Computed values

We ran RPBE on r2SCAN+rVV10 geometries on a shorted MFM stack of RuAl(110)/o-Hf₀.₅Zr₀.₅O₂(001) (Pca21)/RuAl(110) (8 cation planes thick, ordered alloy, CsCl-type RuAl strained to fit the film, abrupt single-domain model, polarization counted from cubic fluorite, with 1 O removed for each outermost cation at its top interface, polarized toward the top interface) (remark: not checked against measurements; includes any change in the interface's reconstruction) and found that its ΔE vs. stoichiometric interface (ref. O₂, 0 K, no correction) is 3.40 eV per O removed.
When an MFM capacitor at V = 0 (film: Pca21 ZrO₂ (001), both electrodes: TiN (111) with Ti termination) (8 cation planes thick, rock-salt TiN strained to fit the film, abrupt single-domain model, polarization counted from cubic fluorite, with 1 O removed for each outermost cation at its top interface, polarized toward the top interface) is calculated with r2SCAN+rVV10 (remark: not checked against measurements; the film became distorted at an interface; includes any change in the interface's reconstruction), the ΔE vs. stoichiometric interface (ref. O₂, 0 K, no correction) is 5.56 eV per O removed.
We ran r2SCAN+rVV10 on a shorted capacitor of polar (Pca21) Hf0.5Zr0.5O2 (001) between O-ended RuO2(100) electrodes (8 cation planes thick, ordered alloy, rutile RuO2 strained to fit the film, abrupt single-domain model, polarization counted from cubic fluorite, with 1/2 O removed for each outermost cation at its top interface, polarized away from the top interface) (remark: not checked against measurements; an energy is sensitive to spin; the reference film became distorted at an interface; includes any change in the interface's reconstruction) and found that its ΔE vs. stoichiometric interface (ref. O₂, 0 K, no correction) is 2.24 eV per O removed.
We ran PBEsol with a finer k-mesh on r2SCAN+rVV10 geometries on a shorted capacitor of polar (Pca21) Hf0.5Zr0.5O2 (001) between O-ended IrO2(100) electrodes (8 cation planes thick, ordered alloy, rutile IrO2 strained to fit the film, abrupt single-domain model, polarization counted from cubic fluorite, with 1 O removed for each outermost cation at its top interface, polarized toward the top interface) (remark: not checked against measurements; some inner layers became tetragonal or distorted; an electrode reconstructed; the reference film became distorted at an interface; includes any change in the interface's reconstruction) and found that its ΔE vs. stoichiometric interface (ref. O₂, 0 K, no correction) is 3.46 eV per O removed.